Simulation summary

Task: estimate the rev-vdW-DF2 result for an ordered monolayer of the phosphonic acid C12H27O3P (R-PO(OH)2 → RPO3* + H2, R = dodecyl) on clean Ir(111) (areal density 3.93 nm⁻², 1-molecule supercell) (remark: not checked against measurements).
Answer: work function of the uncoated surface 5.78 eV

Q: What does optB88-vdW on rev-vdW-DF2 geometries give for an ordered monolayer of the carboxylic acid C13H26O2 (R-COOH → RCOO* + ½ H2, R = dodecyl) on clean Al(111) (areal density 3.63 nm⁻², 1-molecule supercell) (remark: not checked against measurements; noisy by about 0.05 eV)?
A: The work function of the uncoated surface is 4.23 eV.

Task: estimate the optB88-vdW on rev-vdW-DF2 geometries result for an ordered monolayer of the carboxylic acid C13H10O2 (R-COOH → RCOO* + ½ H2, R = biphenyl-4-yl) on bare Pt(111) (5 molecules per nm², 2 per cell) (remark: not checked against measurements; noisy by about 0.05 eV).
Answer: work function of the uncoated surface 6.00 eV